CCSD(T) at the basis limit gives the insertion GeH(NH2) + H3Si–NH2 → H3Si–GeH(NH2)–NH2 a prereactive complex binding energy of 31.97 kJ/mol, an insertion barrier relative to separated reactants of 65.79 kJ/mol and an overall reaction energy of -43.96 kJ/mol.

kinetic Monte Carlo on PET-MAD (a learned potential) gives chemisorbed oxygen on V(110) dosed at 350 K with 100 L of O2 a θO of 0.96 ML.

the mean of r²SCAN and BEEF-vdW gives O adsorbed on a Ni/Cu/Ni(111) sandwich structure strained by +3% an oxygen adsorption energy (θ = 1/4 ML) of -2.72 eV and an energy to exchange the top two layers with adsorbed oxygen of 0.40 eV atom⁻¹.

LDA (SIESTA, on a learned potential's structure, single-ζ) gives a Σ19(331) grain boundary in Cu with C in hole 2 and S for its roomy atom a specific resistance γR of 1.854 fΩ m².